Computed values

Q: What does DFT (r2SCAN) give for Al<sub>Ir</sub> in MoIrO<sub>5</sub> (space group Amm2) (on 1 of 4 sublattice sites)?
A: The substitution energy is -5.7 eV.